clean Si(001)-2×1 with one C atom at the nearest top-layer site of the same type, not bonded to the site, reaction AsH3(g) → AsH2* + H* (dissociative adsorption) at the two atoms of one dimer (bare Si and bare Si), lateral cell area of 2.36 nm² / transition-state theory on rev-vdW-DF2//r2SCAN+rVV10 (remark: r2SCAN+rVV10 missed its lab check on barriers) / log10(rate/s⁻¹) per free site from the gas at 1 Torr, 400 °C 4.0 / log10(rate/s⁻¹) per free site from the gas at 1 Torr, 600 °C 3.7 / log10(rate/s⁻¹) per free site from the gas at 1 Torr, 800 °C 3.5 / log10(rate/s⁻¹) per free site from the gas at 1 Torr, 1000 °C 3.4 / log10 of the rate constant in s⁻¹ from the adsorbed state at 400 °C 8.9 / log10 of the rate constant in s⁻¹ from the adsorbed state at 600 °C 9.8
clean Ge(001)-2×1, with its top layer of Si, reaction SiH2Cl2(g) → SiH2Cl* + Cl* (dissociative adsorption; the two halves go to the two atoms of one dimer) at whichever two nearby dimer atoms give the lowest path (bare Si and bare Si), 2.56 nm² cell / transition-state theory on RPBE//r2SCAN+rVV10 (remark: r2SCAN+rVV10 missed its lab check on barriers) / log10(rate/s⁻¹) per free site from the gas at 1 Torr, 300 °C -1.5 / log10(rate/s⁻¹) per free site from the gas at 1 Torr, 400 °C -1.1 / log10(rate/s⁻¹) per free site from the gas at 1 Torr, 500 °C -0.8
β-phase Si3N4(0001) with mixed surface termination, 6.0 NH2 plus 6.0 NH per nm², etch step (*N)2(*NH)Si(NH2) + HI(g) → (*N)2(*NH)SiI + NH3(g) (HI replacing NH2), A = 1.50 nm² per surface cell / transition-state theory on ωB97M-V//r2SCAN+rVV10 (remark: r2SCAN+rVV10 missed its lab check on barriers; a higher saddle may lie on the way; the saddle covers only a later part of the step; the saddle may be that of another motion) / log10(rate/s⁻¹) per free site, from the gas at 1 Torr and 25 °C -12.3 / log10(rate/s⁻¹) per free site, from the gas at 1 Torr and 250 °C -5.7 / log10(rate/s⁻¹) per free site, from the gas at 1 Torr and 600 °C -2.1 / log10 of the barrier-crossing rate constant in s⁻¹ from the initial state, 25 °C -18.5 / log10 of the barrier-crossing rate constant in s⁻¹ from the initial state, 250 °C -4.6 / log10 of the barrier-crossing rate constant in s⁻¹ from the initial state, 600 °C 2.9
hydrogen-terminated silicon (111) with one Si-H bond per top-layer atom, etch step (*Si)3Si• + SF6(g) → (*Si)3SiF + SF5(g) (the dangling bond taking F from SF6), 1.15 nm² slab model / transition-state theory on RPBE//r2SCAN+rVV10 (remark: r2SCAN+rVV10 missed its lab check on barriers; semilocal DFT tends to lower or remove radicals' barriers) / log10(r/s⁻¹) for barrier crossing per vacant site from the gas at 1 Torr and 25 °C 0.8 / log10(r/s⁻¹) for barrier crossing per vacant site from the gas at 1 Torr and 250 °C 2.1 / log10(r/s⁻¹) for barrier crossing per vacant site from the gas at 1 Torr and 600 °C 3.0
amorphous SiO2 with 4.1 F per nm², etch step (*O)2SiF2 + FNO(g) → (*O)SiF3 + *ONO (FNO breaking the Si-O back bond), at the Si that starts bonded to F at 1.56, F at 1.58, O at 1.60 and O at 1.61 Å, whose 1.61 Å bond breaks, 1.45 nm² cell / transition-state theory on rev-vdW-DF2//r2SCAN+rVV10 (remark: r2SCAN+rVV10 missed its lab check on barriers; a lower path may exist; one patch of a glass that a learned potential made; one site of one small amorphous model; the surface is metastable, as it has a lower form) / log10(r/s⁻¹) for barrier crossing per vacant site from the gas at 1 Torr and 25 °C -1.8 / log10(r/s⁻¹) for barrier crossing per vacant site from the gas at 1 Torr and 250 °C -0.6 / log10(r/s⁻¹) for barrier crossing per vacant site from the gas at 1 Torr and 600 °C 0.3 / log10 of the rate constant in s⁻¹ for reaction from the adsorbed state at 25 °C 4.2 / log10 of the rate constant in s⁻¹ for reaction from the adsorbed state at 250 °C 7.1 / log10 of the rate constant in s⁻¹ for reaction from the adsorbed state at 600 °C 8.6
H-covered Ge(110) surface, apart from the reacting sites, reaction SbH3(g) → SbH2* + H* (dissociative adsorption) at two bonded surface atoms (bare Ge and bare Ge), lateral cell area of 1.36 nm² / transition-state theory on HSE06-D3(BJ)//r2SCAN+rVV10 with a CCSD(T) cluster correction (remark: r2SCAN+rVV10 missed its lab check on barriers) / log10(rate/s⁻¹) per free site from the gas at 1 Torr, 300 °C 2.5 / log10(rate/s⁻¹) per free site from the gas at 1 Torr, 400 °C 2.4 / log10(rate/s⁻¹) per free site from the gas at 1 Torr, 500 °C 2.4 / log10 of the rate constant in s⁻¹ from the adsorbed state at 300 °C 6.8 / log10 of the rate constant in s⁻¹ from the adsorbed state at 400 °C 7.7 / log10 of the rate constant in s⁻¹ from the adsorbed state at 500 °C 8.3
clean (111) surface of Cu, reaction BCl3 → BCl2* + Cl* (dissociative adsorption), lateral cell area of 0.88 nm² / transition-state theory on RPBE//r2SCAN+rVV10 (remark: r2SCAN+rVV10 missed its lab check on barriers) / log10(rate/s⁻¹) per free site from the gas at 1 Torr, 100 °C -12.4 / log10(rate/s⁻¹) per free site from the gas at 1 Torr, 200 °C -9.3 / log10(rate/s⁻¹) per free site from the gas at 1 Torr, 300 °C -7.3 / log10(rate/s⁻¹) per free site from the gas at 1 Torr, 400 °C -5.8
bare TiN(100), etch step *NH + HF(g) → F (on 1 Ti) + *NH-H (HF splitting its H-F bond; once the site has reacted with 1 HF), 1.16 nm² cell / transition-state theory on RPBE//r2SCAN+rVV10 (remark: not checked against measurements; a barrierless path may exist; a higher saddle may lie on the way) / log10(rate/s⁻¹) per free site, from the gas at 1 Torr and 250 °C 1.1 / log10(rate/s⁻¹) per free site, from the gas at 1 Torr and 600 °C 1.7 / log10 of the rate constant (s⁻¹) from the adsorbed state at 25 °C -0.5 / log10 of the rate constant (s⁻¹) from the adsorbed state at 250 °C 5.4 / log10 of the rate constant (s⁻¹) from the adsorbed state at 600 °C 8.5
clean Si(001)-2x1, reaction PH3(g) → PH2* + H* (dissociative adsorption; PH2 goes to the Si atom and H to the Sb atom) at the two atoms of one dimer (bare Si and bare Sb), lateral cell area of 2.36 nm² / transition-state theory on rev-vdW-DF2//r2SCAN+rVV10 (remark: r2SCAN+rVV10 missed its lab check on barriers) / log10(rate/s⁻¹) per free site from the gas at 1 Torr, 400 °C 0.5 / log10(rate/s⁻¹) per free site from the gas at 1 Torr, 600 °C 1.0 / log10(rate/s⁻¹) per free site from the gas at 1 Torr, 800 °C 1.4 / log10(rate/s⁻¹) per free site from the gas at 1 Torr, 1000 °C 1.7
clean GaN(10-10), reaction GeH4(g) → GeH3* + H* (dissociative adsorption; GeH3 goes to the N atom and H to the Ga atom) at two bonded surface atoms (bare Ga and bare N), 1.32 nm² cell / transition-state theory on ωB97M-V//r2SCAN+rVV10 (remark: r2SCAN+rVV10 missed its lab check on barriers) / log10(rate/s⁻¹) per free site from the gas at 1 Torr, 700 °C 2.3 / log10(rate/s⁻¹) per free site from the gas at 1 Torr, 900 °C 2.5 / log10(rate/s⁻¹) per free site from the gas at 1 Torr, 1100 °C 2.6 / log10 of the rate constant in s⁻¹ from the adsorbed state at 700 °C 9.4 / log10 of the rate constant in s⁻¹ from the adsorbed state at 900 °C 9.8 / log10 of the rate constant in s⁻¹ from the adsorbed state at 1100 °C 10.1
hydroxylated monoclinic HfO2(-111), with 2.3 terminal OH and 2.3 bridging OH per nm², reaction O-Hf(NEtMe)3* + H2O → O-Hf(NEtMe)2(OH)* + HNEtMe (co-reactant's ligand exchange; following O-H* + Hf(NEtMe)4 → O-Hf(NEtMe)3* + HNEtMe; the grafted Hf is bonded to two O of the surface), 1.31 nm² cell / transition-state theory on rev-vdW-DF2//r2SCAN+rVV10 (remark: r2SCAN+rVV10 missed its lab check on barriers; a higher saddle may lie on the way; the barrier may be largely the molecule's release from another site) / log10(rate/s⁻¹) per free site from the gas at 1 Torr, 300 °C 1.4 / log10(rate/s⁻¹) per free site from the gas at 1 Torr, 400 °C 1.5 / log10 of the rate constant in s⁻¹ from the adsorbed state at 100 °C -1.9 / log10 of the rate constant in s⁻¹ from the adsorbed state at 200 °C 1.2 / log10 of the rate constant in s⁻¹ from the adsorbed state at 300 °C 3.3 / log10 of the rate constant in s⁻¹ from the adsorbed state at 400 °C 4.7
hydrogen-covered germanium (001) 2×1 surface, reaction SiCl2(g) + H* → SiHCl2* (insertion in a surface bond) at a surface Sn atom next to Ge, lateral cell area of 2.56 nm² / transition-state theory on r2SCAN+rVV10 (remark: not checked against measurements) / log10(rate/s⁻¹) per free site from the gas at 1 Torr, 300 °C 3.7 / log10(rate/s⁻¹) per free site from the gas at 1 Torr, 400 °C 3.4 / log10(rate/s⁻¹) per free site from the gas at 1 Torr, 500 °C 3.2 / log10 of the rate constant in s⁻¹ from the adsorbed state at 300 °C 8.5 / log10 of the rate constant in s⁻¹ from the adsorbed state at 400 °C 9.2 / log10 of the rate constant in s⁻¹ from the adsorbed state at 500 °C 9.6
bare NiAl(110), etch step SF6(g) → 2 F (each on 1 Al) + SF4 (on 1 Ni), where the SF4 is held only through its F, with no bond from its S to the surface (SF6 breaking its S-F bond), 0.92 nm² cell / transition-state theory on rev-vdW-DF2//r2SCAN+rVV10 (remark: not checked against measurements; a structure isn't fully relaxed) / log10(rate/s⁻¹) per free site, from the gas at 1 Torr and 25 °C 4.1 / log10(rate/s⁻¹) per free site, from the gas at 1 Torr and 250 °C 4.0 / log10(rate/s⁻¹) per free site, from the gas at 1 Torr and 600 °C 4.2
fluorinated anatase TiO2(101), with 10.3 F per nm², ligand transfer F* + SiCl4 → Cl* + SiFCl3, which hands Cl to a top Ti atom (originally bonded to 4 O and 2 F), 1.16 nm² cell / transition-state theory on ωB97M-V//r2SCAN+rVV10 (remark: r2SCAN+rVV10 missed its lab check on barriers) / log10(rate/s⁻¹) per free site, from the gas at 1 Torr and 150 °C -13.4 / log10(rate/s⁻¹) per free site, from the gas at 1 Torr and 250 °C -10.7 / log10(rate/s⁻¹) per free site, from the gas at 1 Torr and 350 °C -8.8 / log10 of the rate constant (s⁻¹) from the adsorbed state at 150 °C -6.1 / log10 of the rate constant (s⁻¹) from the adsorbed state at 250 °C -2.8 / log10 of the rate constant (s⁻¹) from the adsorbed state at 350 °C -0.5
amorphous Al2O3 with 7.2 F per nm², etch step HBr(g) → Br (on 1 Al) + H (on 1 O) (HBr splitting its H-Br bond, starting over Al and O), 1.11 nm² cell / transition-state theory on RPBE//r2SCAN+rVV10 (remark: not checked against measurements; a lower path may exist; a surface atom is also pulled from its site; one patch of a glass that a learned potential made; the surface is metastable, as it has a lower form) / log10(r/s⁻¹) for barrier crossing per vacant site from the gas at 1 Torr and 600 °C 1.6 / log10 of the rate constant in s⁻¹ for reaction from the adsorbed state at 25 °C 5.9 / log10 of the rate constant in s⁻¹ for reaction from the adsorbed state at 250 °C 9.0
amorphous InGaZnO4 surface bearing 6.9 OH groups per nm², reaction O-W(NtBu)2(NMe2)* + H2O → O-W(NtBu)2(OH)* + HNMe2 (co-reactant's ligand exchange; following O-H* + W(NtBu)2(NMe2)2 → O-W(NtBu)2(NMe2)* + HNMe2; the grafted W is bonded to one O and one OH of the surface), lateral cell area of 1.16 nm² / transition-state theory on r2SCAN+rVV10 (remark: this method missed its lab check on barriers; a higher saddle may lie on the way; one patch of a glass that a learned potential made) / log10(rate/s⁻¹) per free site from the gas at 1 Torr, 200 °C -0.1 / log10(rate/s⁻¹) per free site from the gas at 1 Torr, 300 °C 0.2 / log10(rate/s⁻¹) per free site from the gas at 1 Torr, 400 °C 0.4 / log10 of the rate constant in s⁻¹ from the adsorbed state at 100 °C -1.9 / log10 of the rate constant in s⁻¹ from the adsorbed state at 200 °C 1.1 / log10 of the rate constant in s⁻¹ from the adsorbed state at 300 °C 3.0
unpassivated clean GaAs(110) surface, reaction AsH3(g) → AsH2* + H* (dissociative adsorption; AsH2 goes to the Ga atom and H to the As atom) at two top atoms that surface each other across a trough (bare Ga and bare As), lateral cell area of 1.35 nm² / transition-state theory on HSE06-D3(BJ)//r2SCAN+rVV10 (remark: r2SCAN+rVV10 missed its lab check on barriers) / log10(rate/s⁻¹) per free site from the gas at 1 Torr, 550 °C 4.6 / log10(rate/s⁻¹) per free site from the gas at 1 Torr, 700 °C 4.3 / log10 of the rate constant in s⁻¹ from the adsorbed state at 400 °C 9.4 / log10 of the rate constant in s⁻¹ from the adsorbed state at 550 °C 9.9 / log10 of the rate constant in s⁻¹ from the adsorbed state at 700 °C 10.3
adsorbate-free Si0.75Ge0.25(001)-(2×1), reaction AsH3(g) → AsH2* + H* (dissociative adsorption) at the two atoms of one dimer (bare Si and bare Si), lateral cell area of 2.41 nm² / transition-state theory on r2SCAN+rVV10 (remark: this method missed its lab check on barriers; one random arrangement of the alloy) / log10(rate/s⁻¹) per free site from the gas at 1 Torr, 600 °C 4.3 / log10(rate/s⁻¹) per free site from the gas at 1 Torr, 800 °C 4.1 / log10(rate/s⁻¹) per free site from the gas at 1 Torr, 1000 °C 3.9 / log10 of the rate constant in s⁻¹ from the adsorbed state at 400 °C 8.5 / log10 of the rate constant in s⁻¹ from the adsorbed state at 600 °C 9.4 / log10 of the rate constant in s⁻¹ from the adsorbed state at 800 °C 10.0